First-principles data

Within r²SCAN, a free-standing 1.19 nm thick (111) film of Ag [Fm$\bar{3}$m, #225] (5 atomic layers, with 6.9 N atoms/nm² adsorbed in an ordered layer on the top face) (remark: magnetic here, unlike the bulk, perhaps spuriously; the adsorbed layer is unstable against desorbing as molecules) is found to have a height of N above the film's highest atom of 1.02 Å and a shortest distance from adsorbed N to Ag of 2.03 Å.